Simulation summary

Sr2AgInAsPH2 (space group R3m, #160) / HSE06 hybrid DFT (remark: with a line 80% as strong at 759 cm⁻¹) / frequency ω of the mode with the highest IR intensity at the HSE06 level 549 1/cm